Task: estimate the GGA-PBE result for Ni2Al3In3 (P2/m).
Answer: volumetric mass density 6.175 g/cm³, mean nearest-neighbour distance 2.644 Å, cell length a 5.451 Å, unit-cell parameter b 3.147 Å, c 8.735 Å and angle between the a and c axes of the conventional cell 103.1 deg

Task: estimate the PBE+D3(BJ) result for HfZrBr8 (P2).
Answer: volumetric mass density 4.689 g/cm³, mean nearest-neighbour distance 2.544 Å, cell length a 6.521 Å, unit-cell parameter b 7.796 Å, c 6.676 Å and angle between the a and c axes of the conventional cell 108.5 deg

Q: What does GGA-PBE give for NiRuSi4 (P4/mmm)?
A: The volumetric mass density is 5.285 g/cm³, the mean nearest-neighbour distance is 2.375 Å, the mean bond length at the Ni site for 8-fold coordination is 2.360 Å and the mean bond length at the Ru site for 8-fold coordination is 2.451 Å.

Q: What does GGA-PBEsol give for Ti4Ni4SiGe3 (P-43m)?
A: The volumetric mass density is 6.451 g/cm³, the mean nearest-neighbour distance is 2.403 Å, the cell length a is 5.573 Å, the mean bond length at the Si site for 4-fold coordination is 2.382 Å and the mean bond length at the Ge site for 4-fold coordination is 2.424 Å.